Computed values

a mean-field microkinetic model on optB88-vdW//rev-vdW-DF2 (worse than guessing on published processes) predicts that thermal ALD of CoSi2 on Si-terminated CoSi2(111) using CoCl2, SiHCl3 and H2 in sequence (doses: 10 Pa for 2 s then 100 Pa for 10 s then 100 Pa for 10 s, with 5 s purges) (remark: this model missed its lab check; growth from the precursor alone may be false; some by-products' volatility is assumed; saturation is unsure, as dense layers rebuild the surface; self-limited growth, off the film's composition; not yet steady) has a net Co GPC at 100 °C of 0.30 atoms/nm² and a net Si GPC at 100 °C of 0.00 atoms/nm². a mean-field microkinetic model on rev-vdW-DF2 (worse than guessing on published processes) predicts that thermally activated atomic layer deposition of CoSi on (100)-oriented, Co/Si-terminated CoSi via alternating pulses of Co(tmeda)Cl2 (first) and SiH3CH3 (second) (doses: 10 Pa for 2 s then 100 Pa for 10 s, with 5 s purges, tmeda: tetramethylethylenediamine) (remark: this model missed its lab check; growth from the precursor alone may be false; the precursor already loosens a ligand as it lands; the model has no sink for the precursor's carbon, so any that stays limits growth; some by-products' volatility is assumed; self-limited growth, off the film's composition, with solid C favoured; the amount may depend on the film's assumed reach) has a net Co GPC at 300 °C of 12 atoms/nm², a net Si GPC at 300 °C of 24 atoms/nm², a net Co GPC at 400 °C of 28 atoms/nm² and a net Si GPC at 400 °C of 56 atoms/nm².